Calculated properties

Compound & Space group & Theory & Result \\
\hline
Mn3Fe2 & R-3m & DFT-r2SCAN & elastic constant (C11) 216 GPa; elastic constant (C12) 72.6 GPa; elastic constant (C13) 18.7 GPa; elastic constant (C33) 250 GPa; elastic constant (C44) 53.6 GPa; elastic constant (C14) -43.8 GPa \\
La2CuTe & Cmcm & r2SCAN+rVV10 & elastic constant (C11) 83.9 GPa; elastic constant (C12) 43.5 GPa; elastic constant (C13) 52.1 GPa; elastic constant (C22) 99.9 GPa; elastic constant (C23) 24.4 GPa; elastic constant (C33) 83.4 GPa \\
CaHf2Pd3 & P4/mmm & DFT-r2SCAN & elastic constant (C11) 153 GPa; elastic constant (C12) 92.0 GPa; elastic constant (C13) 65.0 GPa; elastic constant (C33) 168 GPa; elastic constant (C44) 25.9 GPa; elastic constant (C66) 48.9 GPa \\
C16H20Cu2MgN2O22 & P-1 & r2SCAN+rVV10 & elastic constant (C45) 5.0 GPa; elastic constant (C46) -3.1 GPa; elastic constant (C56) -2.2 GPa \\
Ca2ZnSn & P2_1/m & DFT-r2SCAN & elastic constant (C11) 82.2 GPa; elastic constant (C12) 24.5 GPa; elastic constant (C13) 19.6 GPa; elastic constant (C22) 79.5 GPa; elastic constant (C23) 27.2 GPa; elastic constant (C33) 55.3 GPa \\
Sc3Ni2Si3 & Cmcm & DFT-r2SCAN & elastic constant (C11) 252 GPa; elastic constant (C12) 83.8 GPa; elastic constant (C13) 69.2 GPa; elastic constant (C22) 218 GPa; elastic constant (C23) 81.8 GPa; elastic constant (C33) 230 GPa \\
La3Rh4Bi2Sb2 & P-3m1 & DFT-r2SCAN & elastic constant (C11) 128 GPa; elastic constant (C12) 120 GPa; elastic constant (C13) 65.3 GPa; elastic constant (C33) 102 GPa; elastic constant (C44) 30.3 GPa; elastic constant (C14) -3.8 GPa \\
Ca2PdCuN & P4/mmm & DFT-r2SCAN & elastic constant (C11) 144 GPa; elastic constant (C12) 32.6 GPa; elastic constant (C13) 42.4 GPa; elastic constant (C33) 223 GPa; elastic constant (C44) 33.3 GPa; elastic constant (C66) 43.8 GPa \\
Sr2InRh3O8 & R3m & DFT-r2SCAN & elastic constant (C11) 222 GPa; elastic constant (C12) 109 GPa; elastic constant (C13) 78.2 GPa; elastic constant (C33) 184 GPa; elastic constant (C44) 1.6 GPa; elastic constant (C14) -6.7 GPa \\
Ag2VO(P2O7) & P2_1/c & r2SCAN+U & elastic constant (C46) 1.2 GPa \\
Cu(AsF6)2 & P-1 & r2SCAN+rVV10 & elastic constant (C24) 2.3 GPa; elastic constant (C25) -0.6 GPa; elastic constant (C26) 10.1 GPa; elastic constant (C34) 1.6 GPa; elastic constant (C35) 1.0 GPa; elastic constant (C36) -2.9 GPa \\
V4CN & C2/m & DFT-r2SCAN & elastic constant (C44) 138 GPa; elastic constant (C55) 141 GPa; elastic constant (C66) 139 GPa; elastic constant (C15) 49.6 GPa; elastic constant (C25) -10.9 GPa; elastic constant (C35) -42.2 GPa \\
LaNiPtAl & R3m & DFT-r2SCAN & elastic constant (C11) 164 GPa; elastic constant (C12) 67.4 GPa; elastic constant (C13) 70.6 GPa; elastic constant (C33) 130 GPa; elastic constant (C44) 20.5 GPa; elastic constant (C14) -6.9 GPa \\
La5GaBi2 & Pbam & r2SCAN+rVV10 & elastic constant (C44) 33.1 GPa; elastic constant (C55) 33.7 GPa; elastic constant (C66) 23.5 GPa \\
Nb2PdSn & Immm & DFT-r2SCAN & elastic constant (C44) 90.6 GPa; elastic constant (C55) 99.0 GPa; elastic constant (C66) 72.4 GPa \\
Li3CuB3O7 & P-1 & DFT-r2SCAN & elastic constant (C24) -35.9 GPa; elastic constant (C25) -11.8 GPa; elastic constant (C26) 48.2 GPa; elastic constant (C34) 1.9 GPa; elastic constant (C35) 29.0 GPa; elastic constant (C36) 3.1 GPa \\
C16H15N3 & P-1 & r2SCAN+rVV10 & elastic constant (C44) 3.6 GPa; elastic constant (C55) 8.7 GPa; elastic constant (C66) 4.1 GPa; elastic constant (C14) -1.0 GPa; elastic constant (C15) 6.1 GPa; elastic constant (C16) 1.5 GPa \\
LaMg2Ir & Cmcm & DFT-r2SCAN & elastic constant (C44) 33.0 GPa; elastic constant (C55) 52.7 GPa; elastic constant (C66) 18.7 GPa \\
anticotunnite Li2O & - & DFT-r2SCAN & elastic constant (C44) 20.6 GPa; elastic constant (C55) 51.1 GPa; elastic constant (C66) 66.9 GPa \\
ZnInGaTe2S2 & C2 & r2SCAN+rVV10 & elastic constant (C44) 31.7 GPa; elastic constant (C55) 15.0 GPa; elastic constant (C66) 27.8 GPa; elastic constant (C15) -0.2 GPa; elastic constant (C25) 0.3 GPa; elastic constant (C35) 1.3 GPa \\
VPd2Cu2 & C2/m & DFT-r2SCAN & elastic constant (C11) 250 GPa; elastic constant (C12) 150 GPa; elastic constant (C13) 105 GPa; elastic constant (C22) 214 GPa; elastic constant (C23) 136 GPa; elastic constant (C33) 249 GPa \\
C9H6O8Pb2 & P-1 & r2SCAN+rVV10 & elastic constant (C44) 23.6 GPa; elastic constant (C55) 12.7 GPa; elastic constant (C66) 16.0 GPa; elastic constant (C14) -5.5 GPa; elastic constant (C15) -3.4 GPa; elastic constant (C16) 1.5 GPa \\
C2H6Br2S & P21/c & r2SCAN+rVV10 & elastic constant (C44) 9.3 GPa; elastic constant (C55) 6.3 GPa; elastic constant (C66) 5.5 GPa; elastic constant (C15) 2.6 GPa; elastic constant (C25) -2.5 GPa; elastic constant (C35) 0.7 GPa \\
FeZn6 & Fm-3m & DFT-r2SCAN & elastic constant (C11) 126 GPa; elastic constant (C12) 79.7 GPa; elastic constant (C44) 64.6 GPa \\